First-principles data

| crystal | space group | case | theory | result |
|---|---|---|---|---|
| Ni3Si | Pm-3m, #221 | Ir_{Ni}, 1/24 substitution | r2SCAN+rVV10 | ΔE_sub 0.41 eV |
| CaYPd6 | P-6m2, #187 | neutral V_{Pd} (site 2 of 2), pure-element reservoirs, 24-atom supercell | MACE-MPA-0 (machine-learned potential) | formation enthalpy 1.13 eV |